Simulation summary

r²SCAN+rVV10 gives tetragonal YSi2(101) grown on orthorhombic TiSi(110) a work of separation per unit area of 2.34 J m⁻², a minimum interfacial distance of 2.37 Å and a contact potential difference Φ(YSi2) − Φ(TiSi) of -0.72 eV.